Calculated properties

one magnesium atom on an unsupported 1H-phase NbS₂ monolayer with one sulfur vacancy on the upper side
functional: rev-vdW-DF2
remark: the same calculation in r2SCAN+rVV10 missed its lab check
energy of the transition state for crossing the sheet, with the free atom as zero: 0.20 eV
E_f of the penetration transition state (μ_Mg = bulk Mg): 1.57 eV
energy of the penetration transition state referenced to the adatom on the pristine sheet: 3.10 eV

Fe adatom on free-standing graphene with a divacancy having 4 edge C atoms substituted by O
functional: RPBE on r2SCAN+rVV10 geometries
remark: the same calculation in r2SCAN+rVV10 missed its lab check; a lower path may be missing
energy of the transition state for crossing the sheet, with the free atom as zero: 0.20 eV
energy of the penetration transition state referenced to the adatom on the pristine sheet: 0.18 eV

isolated Mn atom on suspended graphene with a 555-777 reconstructed double vacancy
functional: RPBE on r2SCAN+rVV10 geometries
remark: the same calculation in r2SCAN+rVV10 missed its lab check; a lower path may be missing
energy of the transition state for crossing the sheet, with the free atom as zero: 1.86 eV
energy of the penetration transition state referenced to the adatom on the pristine sheet: 1.63 eV

one cadmium atom on a free-standing graphene sheet with a four-atom vacancy (a carbon atom and its three bonded neighbours removed)
functional: RPBE on r2SCAN+rVV10 geometries
remark: the same calculation in r2SCAN+rVV10 missed its lab check; the saddle is unconfirmed
energy of the transition state for crossing the sheet, with the free atom as zero: 2.61 eV
energy of the penetration transition state referenced to the adatom on the pristine sheet: 2.49 eV

isolated In atom on a suspended pristine 1T-ZrS₂ monolayer
functional: rev-vdW-DF2 on r2SCAN+rVV10 geometries
remark: the same calculation in r2SCAN+rVV10 missed its lab check; may not be converged
energy of the transition state for crossing the sheet, with the free atom as zero: 2.44 eV

lone Ti atom on a substrate-free pristine 1H-WS₂ single layer
functional: rev-vdW-DF2 on r2SCAN+rVV10 geometries
remark: the same calculation in r2SCAN+rVV10 missed its lab check
energy of the transition state for crossing the sheet, with the free atom as zero: 0.66 eV

one Li atom on free-standing monolayer 1T-PtSe2 with one Pt vacancy
functional: rev-vdW-DF2 on r2SCAN+rVV10 geometries
remark: the same calculation in r2SCAN+rVV10 missed its lab check
energy of the transition state for crossing the sheet, with the free atom as zero: -1.74 eV
energy of the penetration transition state referenced to the adatom on the pristine sheet: 0.28 eV

one W atom on free-standing monolayer h-BN with a 21.8° tilt boundary of pentagons and heptagons, with N-N bonds
functional: RPBE on r2SCAN+rVV10 geometries
remark: the same calculation in r2SCAN+rVV10 missed its lab check; the highest hop lies on one face, not in the crossing
energy of the transition state for crossing the sheet, with the free atom as zero: 0.68 eV
energy of the penetration transition state referenced to the adatom on the pristine sheet: 0.56 eV

isolated Br atom on unsupported monolayer WS₂ (1H phase) with one upper-surface S vacancy
functional: RPBE-D3(0) on r2SCAN+rVV10 geometries
remark: r2SCAN+rVV10 missed the one such barrier measured; bonds of the sheet break open; partly strain, at r2SCAN+rVV10's lattice constant
energy at the translocation transition state referenced to the gas-phase atom: 6.53 eV
energy relative to ½ Br2 (at the transition state for passing through): 7.64 eV

single W atom on free-standing monolayer 1H-MoS₂ doped with O at both S sites of one column
functional: r2SCAN+rVV10
remark: this method missed its lab check
energy of the transition state for crossing the sheet, with the free atom as zero: -1.04 eV
E_f of the penetration transition state (μ_W = bulk W): 7.32 eV
energy of the penetration transition state referenced to the adatom on the pristine sheet: 0.89 eV

single K atom on suspended single-layer GaS with one V_S in the top face
functional: rev-vdW-DF2 on r2SCAN+rVV10 geometries
remark: the same calculation in r2SCAN+rVV10 missed its lab check; may not be converged
energy of the transition state for crossing the sheet, with the free atom as zero: 1.23 eV
energy of the penetration transition state referenced to the adatom on the pristine sheet: 2.37 eV

Fe adatom on a free-standing 1T-SnS₂ monolayer with a nearest-neighbour S divacancy across the layer, one vacancy in the top and one in the bottom face
functional: rev-vdW-DF2 on r2SCAN+rVV10 geometries
remark: the same calculation in r2SCAN+rVV10 missed its lab check
energy of the transition state for crossing the sheet, with the free atom as zero: -2.70 eV
energy of the penetration transition state referenced to the adatom on the pristine sheet: 1.18 eV

Ga adatom on a free-standing 1T-SnS₂ monolayer with a nearest-neighbour S divacancy across the layer, one vacancy in the top and one in the bottom face
functional: r2SCAN+rVV10
remark: this method missed its lab check; may not be converged
energy of the transition state for crossing the sheet, with the free atom as zero: -1.70 eV
E_f of the penetration transition state (μ_Ga = bulk Ga): 1.33 eV
energy of the penetration transition state referenced to the adatom on the pristine sheet: 0.55 eV

single Al atom on freestanding 1T-SnS₂ monolayer with one S vacancy in the top S layer
functional: RPBE on r2SCAN+rVV10 geometries
remark: the same calculation in r2SCAN+rVV10 missed its lab check; may not be converged; the highest hop lies on one face, not in the crossing
energy of the transition state for crossing the sheet, with the free atom as zero: -1.99 eV
energy of the penetration transition state referenced to the adatom on the pristine sheet: 1.20 eV

one W atom on suspended single-layer 1H-MoTe₂ with one O substituting for Te on the upper side
functional: HSE06+rVV10 on r2SCAN+rVV10 geometries
remark: the same calculation in r2SCAN+rVV10 missed its lab check; the top is a crossing of two electronic states
energy of the transition state for crossing the sheet, with the free atom as zero: -0.91 eV
energy of the penetration transition state referenced to the adatom on the pristine sheet: 0.78 eV

one B atom on free-standing monolayer h-BN with a divacancy
functional: HSE06-D3(BJ) on r2SCAN+rVV10 geometries
remark: r2SCAN+rVV10 missed the one such barrier measured; changing places with one of the sheet's atoms may be far easier; partly strain, at r2SCAN+rVV10's lattice constant
energy at the translocation transition state referenced to the gas-phase atom: -10.51 eV
energy relative to an adatom on the pristine sheet (at the transition state for passing through): -9.92 eV

one Zr atom on free-standing monolayer 1H-MoS2 with two neighbouring empty S columns
functional: rev-vdW-DF2 on r2SCAN+rVV10 geometries
remark: the same calculation in r2SCAN+rVV10 missed its lab check
energy of the transition state for crossing the sheet, with the free atom as zero: -4.55 eV
energy of the penetration transition state referenced to the adatom on the pristine sheet: -1.15 eV

isolated Ni atom on a suspended pristine 1T-PtSe₂ monolayer
functional: HSE06+rVV10 on r2SCAN+rVV10 geometries
remark: the same calculation in r2SCAN+rVV10 missed its lab check; may not be converged
energy of the transition state for crossing the sheet, with the free atom as zero: -0.78 eV

isolated Ag atom on a suspended pristine 1T-ZrS₂ monolayer
functional: RPBE on r2SCAN+rVV10 geometries
remark: the same calculation in r2SCAN+rVV10 missed its lab check; may not be converged
energy of the transition state for crossing the sheet, with the free atom as zero: 1.93 eV

lone indium atom on a free-standing one-layer 1H-MoTe₂ membrane with one vacant Te column (two Te atoms missing)
functional: r2SCAN+rVV10
remark: this method missed its lab check; the top is a crossing of two electronic states
energy of the transition state for crossing the sheet, with the free atom as zero: -1.40 eV
E_f of the penetration transition state (μ_In = bulk In): 1.25 eV
energy of the penetration transition state referenced to the adatom on the pristine sheet: -0.13 eV

one Ag atom on free-standing pristine monolayer 1T-HfSe2
functional: HSE06+rVV10 on r2SCAN+rVV10 geometries
remark: the same calculation in r2SCAN+rVV10 missed its lab check; may not be converged
energy of the transition state for crossing the sheet, with the free atom as zero: 1.25 eV

one Nb atom on defect-free freestanding single-layer InSe
functional: RPBE on r2SCAN+rVV10 geometries
remark: the same calculation in r2SCAN+rVV10 missed its lab check; the highest hop lies on one face, not in the crossing
energy of the transition state for crossing the sheet, with the free atom as zero: -2.44 eV

one Ti atom on free-standing pristine monolayer InSe
functional: r2SCAN+rVV10
remark: this method missed its lab check; the highest hop lies on one face, not in the crossing
energy of the transition state for crossing the sheet, with the free atom as zero: -1.54 eV
E_f of the penetration transition state (μ_Ti = bulk Ti): 3.34 eV

one strontium atom on an unsupported 1H-phase TaS₂ monolayer with one sulfur vacancy on the upper side
functional: rev-vdW-DF2
remark: the same calculation in r2SCAN+rVV10 missed its lab check
energy of the transition state for crossing the sheet, with the free atom as zero: 1.32 eV
E_f of the penetration transition state (μ_Sr = bulk Sr): 2.90 eV
energy of the penetration transition state referenced to the adatom on the pristine sheet: 6.06 eV